Simulation summary

We ran DFT (PBEsol) on the band of the antisymmetric N-H stretch of weakly hydrogen-bonded NH2 bonded to Si (one mode per cell) at the reacting site after the step N-H* + MoO2Cl2 → N-MoO2Cl* + HCl on Si(100)-(2×1), with one NH2 and one H on each dimer, and every NH2 on the same side of the row (1.2 nm² cell) (remark: the product may have lower forms) and found that its mean bond length ⟨r⟩ of the stretching bonds is 1.020 angstrom.
When the band of the Hf-Cl stretch of Cl bonded to Hf (mixed with the torsion of OH bonded to Si; one mode per cell) at the reacting site before the step O-H* + O-HfCl3* → (O)2HfCl2* + HCl (earlier: HfCl4 binds at O-H and loses Cl as HCl) on a-SiO₂ surface at a coverage of 4.1 OH/nm² (cell area 1.5 nm²) is calculated with rev-vdW-DF2 (remark: one small patch, and a learned potential made the glass), the mean bond length ⟨r⟩ of the stretching bonds is 2.312 angstrom.
We ran r2SCAN+rVV10 on the band of the symmetric Si-H stretch of SiH3 bonded to Ge (one mode per cell) at the reacting site before the step SiH3* → SiH* + H2(g) (at two bonded surface atoms (Ge-SiH3 and Ge-H)) on otherwise H-covered Ge(110) (1.4 nm² cell) and found that its mean bond length ⟨r⟩ of the stretching bonds is 1.486 angstrom and its Cartesian force constant of the bonded pair projected onto the bond axis is 16.6 eV/Å².
We ran r2SCAN+rVV10 on the band of the antisymmetric C-H stretch of CH3 bonded to N (the lower in wavenumber of 2 such; 2 modes per cell) at the reacting site after the step O-H* + SiMe2(NMe2)2 → O-SiMe2(NMe2)* + HNMe2 on hydroxylated α-Al₂O₃(0001) (15.3 bridging OH/nm²) (cell area 1.4 nm²) (remark: the product may have lower forms) and found that its mean bond length ⟨r⟩ of the stretching bonds is 1.100 angstrom and its Cartesian force constant of the bonded pair projected onto the bond axis is 27.8 eV/Å².
When the band of the symmetric N-H stretch of hydrogen-bonded NH2 bonded to two Si (one mode per cell) at the reacting site after the step N-MoF5* + NH3 → N-MoF4(NH2)* + HF (earlier: MoF6 binds at N-H and loses F as HF; one surface proton had also moved) on β-Si3N4(0001) with 6.0 NH2 and 6.0 NH per nm² (1.5 nm² cell) is calculated with r2SCAN+rVV10 (remark: the product may have lower forms), the mean bond length ⟨r⟩ of the stretching bonds is 1.039 angstrom, the Cartesian force constant of the bonded pair projected onto the bond axis is 31.9 eV/Å² and the H···N hydrogen-bond length is 2.14 angstrom.
We ran r2SCAN+rVV10 on the band of the Si-O stretch of OH bonded to Si (mixed with the motion of the slab's own bonds; 2 modes per cell) at the reacting site before the step O-H* + SiMe3(NMe2) → O-SiMe3* + HNMe2 on 4H-SiC(0001), with one OH on each top Si atom (1.0 nm² cell) (remark: an idealized termination) and found that its mean bond length ⟨r⟩ of the stretching bonds is 1.654 angstrom and its Cartesian force constant of the bonded pair projected onto the bond axis is 23.5 eV/Å².
We ran DFT (PBEsol) on the band of the Al-N stretch of NH2 bonded to Al (mixed with the rock of NH2 bonded to Al; motion of the slab's own bonds; the higher in wavenumber of 2 such; one mode per cell) at the reacting site before the step N-H* + MoO2Cl2 → N-MoO2Cl* + HCl on AlN(101̄0) fully covered with Al–NH₂ and N–H groups (one adsorbate per top-layer Al or N) (cell area 0.9 nm²) and found that its mean bond length ⟨r⟩ of the stretching bonds is 1.843 angstrom.
We ran DFT (PBEsol) on the band of the O-H stretch of hydrogen-bonded OH bonded to two Hf (one mode per cell) at the reacting site after the step O-H* + HfBr4 → O-HfBr3* + HBr on hydroxylated (1̄11)-oriented monoclinic HfO₂ surface with 2.3 × 10¹⁴ terminal and 2.3 × 10¹⁴ bridging OH per cm² (cell area 1.3 nm²) (remark: the product may have lower forms) and found that its mean bond length ⟨r⟩ of the stretching bonds is 1.039 angstrom.
When the band of the As-H stretch of AsH bonded to As and two Ga (4 modes per cell) on GaAs(100)-(2×2), ending in As dimers with one H each (1.3 nm² cell) is calculated with DFT (PBEsol), the mean bond length ⟨r⟩ of the stretching bonds is 1.525 angstrom.
We ran rev-vdW-DF2 on the band of the O-H stretch of hydrogen-bonded OH bonded to two Ga (the 3rd highest in wavenumber of 4 such; 2 modes per cell) on Ga₂O₃(010) (β phase, hydroxylated, terminal OH 5.8/nm², bridging OH 5.8/nm²) (cell area 1.4 nm²) and found that its mean bond length ⟨r⟩ of the stretching bonds is 1.006 angstrom.
When the band of the P-H stretch of PH bonded to two In and P (4 modes per cell) on InP(100)-(2×2), ending in P dimers with one H each (cell area 1.4 nm²) is calculated with rev-vdW-DF2, the mean bond length ⟨r⟩ of the stretching bonds is 1.429 angstrom.
When the band of the antisymmetric N-H stretch of weakly hydrogen-bonded NH2 bonded to Ga (6 modes per cell) on GaN(10-10), with one NH2 on each top Ga and one H on each top N (1.0 nm² cell) is calculated with DFT (PBEsol), the mean bond length ⟨r⟩ of the stretching bonds is 1.027 angstrom.